Calculated properties

Calculations on O substituting for N (next to 4 Nb and 2 Zr) in ZrNbCN [Pmm2] (1 in 8) with MS-B86bl (remark: doubtful: it includes the strain energy of another functional's geometry) yield a substitutional energy of -1.75 eV. With hybrid DFT (HSE06), we obtain for In substituting for Mg in Li2Mg2BiAs [P-4m2] (1 in 8) (remark: doubtful: it includes the strain energy of another functional's geometry) a substitutional energy of 1.61 eV. With r2SCAN+rVV10, we obtain for Ni substituting for Ga (site 1 of 3) in Ga7Te10 [R32] (1 in 14) a substitutional energy of 1.89 eV. Calculations on Sc substituting for Y in YAu4Zn3 [R-3m] (1 in 4) with DFT (r2SCAN) yield a substitutional energy of 0.64 eV. Calculations on Sb-site As (As_Sb) in Ni2Sn2Sb [P-1, #2] (1 out of 6) with hybrid DFT (HSE06) yield a substitutional energy of 0.02 eV. Calculations on Hf-site Au (Au_Hf) in HfSe3 [P21/m, #11] (1 out of 8) with rVV10 yield a substitutional energy of 5.01 eV. Calculations on Y-site Sn (Sn_Y) in pyrochlore Y2Ru2O7 (1 out of 8) with PET-OMat-S (machine-learned potential) yield a substitutional energy of 5.64 eV. With DFT (r2SCAN), we obtain for Br substituting for Se in Pd8Zn2Se [P4/mmm] (1 in 4) a substitutional energy of 1.49 eV. Calculations on Sc substituting for Ti in Ti2NbSi2 [P4/mbm] (1 in 12) with r2SCAN+rVV10 (remark: doubtful: it includes the strain energy of another functional's geometry) yield a substitutional energy of 0.47 eV. With MACE-MPA-0 (machine-learned potential), we obtain for Sb substituting for Se (site 7 of 7) in a sheet of Sn4SSe7 (1 in 21) a substitutional energy of 1.36 eV. Calculations on Se-site Te (Te_Se) (next to 3 Bi) in Ba2Bi2Se5 [P-3m1, #164] (1 out of 20) with r2SCAN+D3(BJ) yield a substitutional energy of 0.15 eV. Calculations on Pd-site Zn (Zn_Pd) (site 2 of 3) in Hf3Pd5 [P4/mmm, #123] (1 out of 20) with r2SCAN+rVV10 (remark: doubtful: it includes the strain energy of another functional's geometry) yield a substitutional energy of 0.73 eV. Calculations on As substituting for N in Ga4Al2N3P3 [R3] (1 in 6) with N12 yield a substitutional energy of -0.18 eV. Calculations on Ba-site Y (Y_Ba) in BaMn2Ge2 [I4/mmm, #139] (1 out of 5) with MACE-MPA-0 (machine-learned potential) (remark: doubtful: it relaxed to a cell whose proportions differ from the given one's by over 8%) yield a substitutional energy of -0.18 eV. Calculations on S-site Cl (Cl_S) in Sc5Sb3S [P-31m, #162] (1 out of 6) with DFT (r2SCAN) yield a substitutional energy of 0.80 eV. With MACE-MPA-0 (machine-learned potential), we obtain for Te-site Se (Se_Te) in Rb2Cu2TiTe4 [C222, #21] (1 out of 16) a substitutional energy of -0.51 eV. Calculations on S-site C (C_S) in TiS2 [I41/amd, #141] (1 out of 16) with DFT (PBEsol) yield a substitutional energy of 4.72 eV. Calculations on Y-site Hf (Hf_Y) in YP5 [P21/m, #11] (1 out of 6) with optB88-vdW (remark: doubtful: it includes the strain energy of another functional's geometry) yield a substitutional energy of 1.49 eV. Calculations on Fe-site In (In_Fe) in L10 NiFe [P4/mmm, #123] (1 out of 16) with MACE-MPA-0 (machine-learned potential) yield a substitutional energy of 0.71 eV. With DFT (PBEsol), we obtain for Cd substituting for In (site 1 of 4) in In4Ga3As3Sb4 [P1] (1 in 8) (remark: doubtful) a substitutional energy of 0.41 eV. Calculations on Se-site Te (Te_Se) in ordered GeS1.5Se0.5 [Cm, #8] (1 out of 6) with r2SCAN+D3(BJ) yield a substitutional energy of 0.53 eV. With PET-OMat-S (machine-learned potential), we obtain for Sc substituting for Nb in fergusonite YNbO4 [C2/c] (1 in 4) a substitutional energy of 2.97 eV. With DFT (r2SCAN), we obtain for Ti-site Co (Co_Ti) in HfGa2-type TiAl2 (1 out of 8) (remark: doubtful) a substitutional energy of 1.43 eV. Calculations on Hg-site Al (Al_Hg) in ordered Cd0.25Hg0.25Zn0.5Te [Cm, #8] (1 out of 4) with r2SCAN+SOC (remark: doubtful: it includes the strain energy of another functional's geometry) yield a substitutional energy of 0.38 eV. Calculations on Nb-site W (W_Nb) in YNb2Al4 [I4/mmm, #139] (1 out of 8) with hybrid DFT (HSE06) yield a substitutional energy of 0.53 eV. Calculations on Mg-site Li (Li_Mg) in SrCa3Mg [Pm-3m, #221] (1 out of 6) with hybrid DFT (HSE06) yield a substitutional energy of 0.25 eV. Calculations on Sn-site Ir (Ir_Sn) in LiNbO3-type ZnSnO3 (1 out of 8) with r2SCAN+rVV10 (remark: doubtful: it includes the strain energy of another functional's geometry) yield a substitutional energy of 3.98 eV. Calculations on Se-site Cl (Cl_Se) (site 1 of 2) in Sc2Se3 [C2/m, #12] (1 out of 18) with DFT (r2SCAN) (remark: doubtful) yield a substitutional energy of -0.38 eV. With PET-OMAD-S (machine-learned potential), we obtain for Cd-site Te (Te_Cd) in zinc-blende CdS [F-43m, #216] (1 out of 16) a substitutional energy of 2.88 eV. Calculations on vanadium-site Sn (Sn_V) in A15 V3Ge (1 out of 24) with MACE-MPA-0 (machine-learned potential) yield a substitutional energy of 1.51 eV. With MS-PBEl, we obtain for Hf-site Nb (Nb_Hf) in Be2Hf [P6/mmm, #191] (1 out of 12) (remark: doubtful: it includes the strain energy of another functional's geometry) a substitutional energy of 0.00 eV. Calculations on Al-site Pb (Pb_Al) in Rh3Ga2Al2 [R-3m, #166] (1 out of 8) with PET-MAD-S 1.6 (machine-learned potential) yield a substitutional energy of 2.53 eV.